Computed values

- Pb2RuO5 (I4mm): r2SCAN+rVV10 average electron effective mass 4.70 m_e
- HgPtTeO₆ (P3̄1c, trigonal): r²SCAN average electron effective mass 0.32 m_e